Ta₂Te₂O₁₁ (space group C2/c), neutral vacant oxygen site (Va_O), O-rich growth conditions / HSE06 / defect formation energy: 2.27 eV
NiC2O4 (space group P21/c), neutral Ni vacancy, Ni-rich / r²SCAN+U / defect formation energy: 3.68 eV
AuVO₄ (space group C2/c), neutral vacant oxygen site (Va_O), O-rich growth conditions / r2SCAN / defect formation energy: 2.52 eV
HfTi₂Sn₃B₂O₉N₂ (space group P312), neutral vacant nitrogen site (Va_N), N-rich growth conditions / r2SCAN / defect formation energy: 8.39 eV
RbKTa2Te2O12 (space group P312), neutral O vacancy, O-rich / HSE06 / defect formation energy: 2.35 eV
MnSn₃O₈ (space group Pmmm), neutral vacant oxygen site (Va_O), O-rich growth conditions / r²SCAN+rVV10 / defect formation energy: 1.82 eV
Na₂Mo₃Se₄ (space group P1̄), neutral vacant selenium site (Va_Se), Se-rich growth conditions / r2SCAN / defect formation energy: 2.15 eV
MnCoNiSi (space group F4̄3m), neutral vacant cobalt site (Va_Co), Co-rich growth conditions / r2SCAN / defect formation energy: 0.18 eV
PdCuAl2 (space group Fm-3m), neutral Cu vacancy, Cu-rich / r2SCAN / defect formation energy: 0.21 eV
Lu8O11 (space group Cc), neutral Lu vacancy, Lu-rich / r2SCAN / defect formation energy: 4.33 eV
K₅Ba₃Bi₄Zr₄O₂₄ (space group P4̄3m), neutral vacant oxygen site (Va_O), O-rich growth conditions / r2SCAN / defect formation energy: 0.14 eV
Ta₃NbO₄(AsO₄)₄ (space group P2₁), neutral vacant oxygen site (Va_O), O-rich growth conditions / r2SCAN / defect formation energy: 2.11 eV